Computed values

Task: estimate the PBEsol result for tetragonal BeN2Pb (I-42d, No. 122).
Answer: C33 208.1 GPa, C44 110.2 GPa, ν_VRH 0.263, polycrystalline longitudinal sound velocity 5.412 km s⁻¹, polycrystalline shear wave velocity 3.072 km s⁻¹ and θD^el 447.2 K

Q: What does SCAN give for NiSeTe (P213) (remark: doubtful: it includes the strain energy of another functional's geometry)?
A: The formation energy from the elements is -0.20 eV/atom.

Q: What does PBEsol give for tetragonal Ga10La2Ni (I4/mmm, No. 139)?
A: The cell volume per atom is 18.5 Å^3/atom.

Q: What does HSE12s+SOC give for rhombohedral AsBa2GePd6 (R-3m, No. 166)?
A: The calculated band gap is 0.00 eV.

Task: estimate the PET-MAD-S 1.6 (machine-learned potential) result for orthorhombic La2SbSnY (Pmc21, No. 26).
Answer: formation energy from the elements -1.05 eV/atom

Task: estimate the r2SCAN result for orthorhombic Cu12Ga3Ge (Fmm2, No. 42).
Answer: cell parameter a 8.369 angstrom, cell length b 10.36 angstrom, lattice constant c 9.013 angstrom, ρ 8.877 g/cm^3, ⟨dNN⟩ 2.564 angstrom and shortest Ga nearest-neighbour distance 2.562 angstrom

Q: What does SevenNet-0 (machine-learned potential) give for Ta2Sn (P63/mmc)?
A: The G_VRH is 21.27 GPa, the Young's modulus E in the Hill approximation is 61.27 GPa, the C11 is 210.9 GPa, the C12 is 173.4 GPa, the C13 is 114.7 GPa and the C33 is 321.0 GPa.

Q: What does r2SCAN give for rhombohedral CaGeIn2O6 (R3, No. 146) (R3 configuration, 80% heteroatomic pairs)?
A: The cell volume per atom is 12.0 Å^3/atom.

Q: What does MGGAC give for trigonal AgB2Cl8Ni (P-3m1, No. 164)?
A: The spin polarization near the Fermi level is -99.98 % and the highest spin moment of any atom is 0.962 μB.

Q: What does HISS+SOC give for hexagonal HfN6Zr5 (P-62m, No. 189)?
A: The density of electronic states g(E) within roughly 0.4 eV on either side of the Fermi level is 0.396 states/eV per atom.

Task: estimate the r2SCAN+D3(BJ) result for monoclinic C7H12Cl6N6O6 (C2, No. 5) (at 3 gigapascals).
Answer: longest C–neighbour distance in the first coordination sphere 1.785 angstrom and volumetric strain -11.58 %

Q: What does EAM (force field) give for WPd8 (I4/mmm)?
A: The cell volume per atom is 15.2 Å^3/atom.

Task: estimate the LDA result for tetragonal CsGeN (P4/nmm, No. 129).
Answer: formation energy from the elements 0.01 eV/atom

Task: estimate the r2SCAN+D3(BJ) result for Hf2TeSH2Br2 (Pm).
Answer: directionally averaged hole effective mass (harmonic mean) 0.643 m₀ and median photon energy hν for optical transitions 5.398 eV

Task: estimate the HSE06 result for Cs2Rb2HgSb2 (R-3m) (+2% biaxial strain in the (0001) plane).
Answer: cell volume per atom 55.3 Å^3/atom

Task: estimate the r2SCAN result for monoclinic Co5Pd2 (C2/m, No. 12).
Answer: density of electronic states g(E) within roughly 0.2 eV on either side of the Fermi level 0.739 states/eV per atom, spin polarization near the Fermi level -65.94 % and highest spin moment of any atom 1.995 μB